DFT results

Within r2SCAN meta-GGA, ordered ScSe0.5Te0.5 (space group P63/mmc, hexagonal) is found to have a V/N of 23.1 A^3/atom.